Crystal	Symmetry	Functional	Mixing energy relative to Ba2ZnO3 and Ba2HgO3 in the C2/c structure [meV per atom]
ordered Ba2Zn0.25Hg0.75O3	P1	MACE-MPA-0 (machine-learned potential)	5.590
Ba4ZnHgO6	Cc	HSE06 hybrid DFT	9.468